Calculated properties

At the rev-vdW-DF2 level, a bilayer of α-In2Se3-type Al2Se3 (fourfold side down) on α-In2Se3-type Al2Se3 (fourfold side up) in AcBbA AbBcA stacking (sites lettered from the bottom, anions in capitals) (remark: not checked against measurements; sensitive to the choice of valence shells) shows a stacking energy relative to AcBbA BcCaB of 68.38 meV per unit cell and a distance from the top atomic plane of the lower layer to the bottom atomic plane of the upper layer of 3.897 Å.
At the rev-vdW-DF2 level, a bilayer of α-In2Se3-type In2S3 (fourfold side down) on α-In2Se3-type In2S3 (fourfold side up) midway between AcBbA BcCaB and AcBbA CaAbC stacking (at -2% biaxial strain, sites lettered from the bottom, anions in capitals) (remark: not checked against measurements; a layer's own planes slip at some shifts, so it may keep its form only by symmetry) shows a stacking energy relative to AcBbA BcCaB of 17.22 meV per unit cell and a distance from the top atomic plane of the lower layer to the bottom atomic plane of the upper layer of 3.102 Å.